Task: estimate the PBEsol result for B2PAs in P-4m2.
Answer: lowest q = 0 optical phonon frequency ν_opt (minus sign if imaginary) 245.3 cm⁻¹, lattice thermal conductivity (κxx + κyy + κzz)/3 at 300 K 412.6 W/(m·K), in-plane (⊥ c) lattice thermal conductivity at 300 K 441.3 W/(m·K), lattice thermal conductivity in the c direction at 300 K 355.1 W/(m·K) and average lattice thermal conductivity of the isotopically pure crystal at 300 K 443.8 W/(m·K)